r2SCAN+rVV10 run on Li2MgSnTe4 in P2/m finished: volume = 26 Å³/atom
r²SCAN run on PdAsS in P213 finished: width of the hyperbolic range of photon energy = 0.00 eV, chroma C* = 10, lightness L* = 69, redness a* = 9, yellowness b* = -6, least plasma energy over polarisations = 2.93 eV
r2SCAN, of the electrons alone, at long wavelengths run on K2Li2Be3F10 in P2/c finished: birefringence = 0.007, refractive index = 1.350
r²SCAN run on ThGeTe in P4/nmm finished: calculated band gap = 0.0 eV